First-principles data

We ran hybrid DFT (HSE06) on the FeNiZn2 (1 1 0) surface [P4/mmm] (3.7 Å film) and found that its density of electronic states g(E) within roughly 0.2 eV on either side of the Fermi level is 0.291 states/eV per atom and its largest local spin magnetic moment μ_spin is 2.951 μB.

We ran BEEF-vdW on the GaNi2Sc3 (1 1 0) surface [P4/mmm] (4.5 Å film) (remark: doubtful) and found that its density of electronic states g(E) within roughly 0.2 eV on either side of the Fermi level is 0.946 states/eV per atom.